First-principles data

At the rVV10 level, Fe3CoS4 (I-42m) shows a density of states within about 0.4 eV of the Fermi energy of 0.479 states/eV per atom, a Voigt–Reuss–Hill shear modulus of 32.08 GPa, an E_Hill of 80.43 GPa, a highest zone-center phonon frequency of the computed cell of 414.1 cm-1, an enthalpy of mixing ΔH_mix from the P4/nmm end members FeS and CoS of -32.29 meV/atom and a VRH Poisson's ratio of 0.253.

At the PET-OMAD-S (machine-learned potential) level, SrAg2S2 (P-3m1) shows an atomic volume of 21.3 Å3/atom.

According to DFT (PBEsol), Co3Ga2Ge (Cmmm) (+2.4% shear, axes [100] and [001]) (remark: without LO-TO splitting) has a highest phonon wavenumber at q = 0 (without LO–TO splitting) of 270 cm-1.

At the HSE06 hybrid DFT level, Cs2PbH4 (I4/mmm) shows a lowest ω_opt(Γ) (< 0 if imaginary) of -1149 cm-1.

According to HSE06 hybrid DFT, ordered Sc0.25In0.5Al0.25N (I-4) has a theoretical band gap of 2.86 eV.

According to HSE06 hybrid DFT, ordered Ga0.25Al0.75P0.25As0.75 (Cm) has an enthalpy of formation of -0.60 eV atom⁻¹.

According to DFT (PBEsol), hexagonal LiO (P63/mmc) (-0.8% biaxial strain parallel to (0001)) (remark: doubtful) has an isotropic average of the lattice thermal conductivity tensor at room temperature of 6.956 W/(m K), a lattice thermal conductivity parallel to c (300 K) of 5.550 W/(m K) and an average lattice thermal conductivity of the isotopically pure crystal at room temperature of 7.028 W/(m K).

According to r2SCAN meta-GGA, VMoP2 (P-3m1) has a density of states within about 0.2 eV of the Fermi energy of 0.430 states/eV per atom, a mean Fermi velocity ⟨vF⟩ of 3.966 10⁵ m/s, a directionally averaged bare plasma frequency of 4.048 eV, a Drude ħω_p (ab-plane component) of 3.617 eV, an intraband plasma frequency ωp (E ∥ c) of 4.795 eV and an orientationally averaged ρλ figure of merit of 14.56 10⁻¹⁶ Ω m².

At the DFT-LDA level, Sb3Se2 (R-3m) shows an atomic volume of 26.4 Å3/atom.

At the r2SCAN meta-GGA level, ordered Mg0.25Cd0.75Se0.25Te0.75 (Pmm2) (uniaxial strain ε = +1% along [010]) shows an atomic volume of 33.1 Å3/atom.

At the DFT (PBEsol) level, TaAg2 (Cmcm) shows a polycrystalline transverse sound velocity of 1.943 km/s and an elastic-constant Debye temperature TD of 254.3 K.

According to MACE-MPA-0+D3(BJ) (machine-learned potential), BS (P-3m1) has an atomic volume of 13.5 Å3/atom.

According to HSE06 hybrid DFT, Y2SSe2 (C2/m) has a theoretical band gap of 2.20 eV.

At the DFT (PBEsol) level, Hf3Pt3Ge2C (I-4m2) (cell parameters taken from Ti3Pt3Ge2C) (remark: without LO-TO splitting) shows a highest phonon wavenumber at q = 0 (without LO–TO splitting) of 327 cm-1.

At the DFT (PBEsol) level, Zr4PN3 (Pm-3m) shows an atomic volume of 13.4 Å3/atom.

At the DFT (PBEsol) level, PbGe8Si3 (P3m1) (+1.5% shear strain between [1-100] and [11-20]) shows a lowest ω_opt(Γ) (< 0 if imaginary) of 29.67 cm-1.

At the PBEsol+D3(BJ) level, In4NPAs2 (I-4) shows an atomic volume of 23.0 Å3/atom.

According to mTASK, IrSbSe (P213) (cell parameters taken from IrSbS) has a theoretical smallest direct gap of 2.002 eV.

At the DFT (PBEsol) level, HfTaPd10 (C2/m) shows an incompressibility of 207 GPa.

According to DFT (PBEsol), ordered Hg0.2Zn0.8Se0.6Te0.4 (Imm2) has a theoretical band gap of 0.35 eV.

According to r2SCAN+D3(BJ), TeS2 (C2) (+1.2% biaxial strain parallel to (100)) has a length of lattice vector c of 4.962 Å, a crystallographic density Dx of 3.899 g cm⁻³, a mean NN distance of 2.203 Å, a distance from sulfur to the closest atom in its first coordination shell of 2.072 Å, a first-shell S bond distance (max.) of 2.072 Å and a strain component in the direction normal to (100) of -1.820 %.

According to r2SCAN+D3(BJ)-ATM, BaCF (C2/m) (+2.4% biaxial strain parallel to (001)) has a lowest ω_opt(Γ) (< 0 if imaginary) of 56.98 cm-1, a one-third of the trace of the high-frequency dielectric tensor of 2.764 and a directionally averaged long-wavelength refractive index of 1.663.

According to r2SCAN meta-GGA, LuF3 (P-3m1) has an atomic volume of 13.8 Å3/atom.

At the DFT (PBEsol) level, ordered BeHgSe1.5S0.5 (Pm) shows a polycrystalline transverse sound velocity of 2.031 km/s and an elastic-constant Debye temperature TD of 244.3 K.

According to r2SCAN meta-GGA, ScZr4Zn (Cmmm) has an enthalpy of formation of -0.06 eV atom⁻¹.

At the PET-OMAD-S (machine-learned potential) level, Sc2B3C (Imm2) shows an atomic volume of 9.3 Å3/atom.

According to r2SCAN meta-GGA, MgHfF6 (Fm-3m) (remark: doubtful: two programs disagree under PBEsol) has a mean Hf-site bond distance (CN = 6) of 1.999 Å.

According to HSE06 hybrid DFT, NbRh2Zn (P4/mmm) has a density of states within about 0.2 eV of the Fermi energy of 0.674 states/eV per atom and a mean Fermi velocity ⟨vF⟩ of 4.829 10⁵ m/s.

According to GW (G₀W₀@PBEsol), Na2SrSbF (P4/mmm) (cell parameters taken from Na2SrBiF) has a theoretical band gap of 1.67 eV.

According to HSE06 hybrid DFT, GaAlSb2 (P21/m) has a theoretical smallest direct gap of 0.738 eV.

According to TASK, Na2CdSnTe4 (I-4) has a reciprocal of the direction-averaged inverse hole effective mass of 0.625 m₀.

At the DFT (PBEsol) level, Ba4Se3SI4 (C2) shows a vL (polycrystal) of 2.616 km/s, a polycrystalline transverse sound velocity of 1.356 km/s and an elastic-constant Debye temperature TD of 135.7 K.